According to DFT-HSE06, a (102) slab of ordered Mg0.25Zn0.75S (I-42m) (MgZn3S4-terminated, with MgZn3S4 beneath, from the bulk band edges) has an ionization energy of 6.90 eV.

At the DFT-HSE06 level, a S substitutional on O paired with the F interstitial in m-hafnium oxide (remark: S_O–F_i(+5) can rearrange into a lower defect; the host may rearrange around S_O–F_i(+5); S_O–F_i(+5) may not be converged; S_O–F_i can rearrange into a lower defect) shows a magnetic moment (q = +5) of 0 Bohr magnetons.